Simulation summary

compound; space group; system; method; calculated Eg with SOC (negative values indicate band overlap) [eV]
HgIn4MgSe8; F-43m; temperature: 300, doping: 20; r²SCAN; 0.44
Ge2SiSn; I-42d; temperature: 300, doping: 20; r2SCAN's bands with HSE06's correction to the gap (with spin-orbit coupling); 0.88